Simulation summary

Al4C4Nb7Ti [P3m1, #156], Ge_C (site 2 of 4), 6.25% Ge substitution; HSE06 hybrid DFT; density of states within about 0.4 eV of the Fermi energy 0.290 states/eV per atom
TiWRu3Co3 [P-4m2], Zr substituting for Ti, 1 in 4; r2SCAN+rVV10+SOC; density of states within about 0.4 eV of the Fermi energy 1.024 states/eV per atom
Al3RhSc2Si2Y [Amm2, #38]; r2SCAN meta-GGA; density of states within about 0.4 eV of the Fermi energy 0.317 states/eV per atom
Ca3Cu3Zn8 [C2/m], neutral Zn vacancy (5-fold site), 28-atom cell; optB88-vdW; density of states within about 0.4 eV of the Fermi energy 0.436 states/eV per atom
ordered Mg0.5Zn0.5Sc [Fm-3m, #225], Ga_Zn, 1/8 substitution; DFT (PBEsol); density of states within about 0.4 eV of the Fermi energy 0.913 states/eV per atom
Hf3N8TaZr3 [R-3m, #166]; r2SCAN+SOC; density of states within about 0.4 eV of the Fermi energy 0.279 states/eV per atom
Co7Ni [Fm-3m, #225]; r2SCAN meta-GGA; density of states within about 0.4 eV of the Fermi energy 0.867 states/eV per atom; spin polarization ratio near the Fermi energy -70.36 %; maximum spin magnetic moment on a single atom 1.948 μ_B
antiperovskite Co3CuN; DFT (PBEsol); density of states within about 0.4 eV of the Fermi energy 1.093 states/eV per atom; spin polarization ratio near the Fermi energy -52.58 %; maximum spin magnetic moment on a single atom 1.251 μ_B
Pt12SnY3 [P4/mmm, #123]; SOGGA11; density of states within about 0.4 eV of the Fermi energy 0.591 states/eV per atom
GaSn3Zr5 [P63/mcm, #193], Ti_Zr (8-fold site), 1/20 substitution; HSEsol; density of states within about 0.4 eV of the Fermi energy 0.493 states/eV per atom
Ca2Ge4NiPt3 [P-4m2, #115], v_Ge⁰ (site 2 of 3), 30 atoms per supercell; HSE06 hybrid DFT; density of states within about 0.4 eV of the Fermi energy 0.428 states/eV per atom
AlSc6Sn [P4/mmm, #123], Al_Sc⁰ (next to 8 Sc and 4 Sn), 32 atoms per supercell; HSE06 hybrid DFT; density of states within about 0.4 eV of the Fermi energy 1.066 states/eV per atom